wurtzite GaN (P63mc), interstitial B, charge +3 / PBEsol (partly with r2SCAN force constants) + T-matrix (remark: not checked against measurements; the defect's scattering is probably a little low; a weak resonance can come from the cell's size; from a small supercell, whose images affect the defect strongly; rough, as an atom is too loosely held to be harmonic; the force constants are rough) / resonant frequency of phonon–defect scattering: 1.3 THz